First-principles data

| Formula | Symmetry | Method | Bulk modulus B [GPa] |
|---|---|---|---|
| Na1 Nb4 Se1 Ta12 Te1 W5 | P4/nmm | r²SCAN | 132 |
| Cu2 O4 Tl1 | I4$_1$/a | r2SCAN+U+rVV10 | 162 |
| Ir14 Mo10 Ru15 Zn21 | C2/m | r²SCAN | 227 |
| Li2 Ni23 O24 | P2/m | r²SCAN | 206 |
| Ge1 O6 Pb1 Te1 | P312 | r2SCAN+rVV10 | 120 |
| Co1 Mn3 | P4/mmm | r²SCAN | 105 |
| Ge4 Li10 O20 Si1 Sr5 | I-4 | r²SCAN | 93 |
| La1 Pb6 Y1 | Fm-3m | r²SCAN | 53 |